Calculations on Co3P (P4/nmm) with DFT-r2SCAN yield an enthalpy of formation of -0.31 eV per atom.